r2SCAN meta-GGA predicts that the (20-1) surface of Y2CuZn2 [C2/m] (ending in Y2Zn over Zn) has a surface formation energy of 1.02 J/m2.